r2SCAN predicts that Al₅Rh₆Mn in Cmmm has a mean Bader charge on manganese atoms of 0.85 e, a mean Bader charge on rhodium atoms of -1.85 e and a mean Bader charge on aluminum atoms of 2.05 e.
r2SCAN predicts that Cs₃ClF₆ in Immm has a mean Bader charge on cesium atoms of 0.91 e, a mean Bader charge on chlorine atoms of 1.16 e and a mean Bader charge on fluorine atoms of -0.65 e.
r2SCAN+rVV10 predicts that C₈H₇CoNO₅ in P1̄ has a mean Bader charge on nitrogen atoms of -1.20 e, a mean Bader charge on hydrogen atoms of 0.35 e, a mean Bader charge on cobalt atoms of 1.41 e, a mean Bader charge on carbon atoms of 0.46 e and a mean Bader charge on oxygen atoms of -1.26 e.
r2SCAN+U predicts that WRb₂F₆ in P3̄m1 has a mean Bader charge on rubidium atoms of 0.93 e, a mean Bader charge on tungsten atoms of 2.72 e and a mean Bader charge on fluorine atoms of -0.76 e.
r2SCAN gives LaScZrIr2 in I-4m2 a mean Bader charge on lanthanum atoms of 1.50 e, a mean Bader charge on scandium atoms of 1.46 e, a mean Bader charge on zirconium atoms of 1.37 e and a mean Bader charge on iridium atoms of -2.17 e.
r2SCAN predicts that Ni₂MgCaGe₂ in P3̄m1 has a mean Bader charge on calcium atoms of 1.41 e, a mean Bader charge on magnesium atoms of 1.61 e, a mean Bader charge on nickel atoms of -0.67 e and a mean Bader charge on germanium atoms of -0.84 e.
r2SCAN predicts that Ru₄Fe₂Y₃ in P1̄ has a mean Bader charge on yttrium atoms of 1.56 e, a mean Bader charge on iron atoms of -0.17 e and a mean Bader charge on ruthenium atoms of -1.09 e.
r2SCAN predicts that ZnNiLa in C2/m has a mean Bader charge on lanthanum atoms of 1.26 e, a mean Bader charge on nickel atoms of -0.77 e and a mean Bader charge on zinc atoms of -0.49 e.
r2SCAN gives Re₃Ba₅O₁₅Cl in P6₃cm a mean Bader charge on barium atoms of 1.67 e, a mean Bader charge on rhenium atoms of 2.97 e, a mean Bader charge on oxygen atoms of -1.10 e and a mean Bader charge on chlorine atoms of -0.83 e.
r2SCAN+rVV10 predicts that Bi₄Ti in P4/mcc has a mean Bader charge on titanium atoms of 0.97 e and a mean Bader charge on bismuth atoms of -0.24 e.
r2SCAN gives YScPd4Ga2 in P-6m2 a mean Bader charge on yttrium atoms of 1.77 e, a mean Bader charge on scandium atoms of 1.67 e, a mean Bader charge on palladium atoms of -0.99 e and a mean Bader charge on gallium atoms of 0.26 e.
r2SCAN predicts that Pt6Ga2B in Fm-3m has a mean Bader charge on platinum atoms of -0.40 e, a mean Bader charge on gallium atoms of 0.93 e and a mean Bader charge on boron atoms of 0.57 e.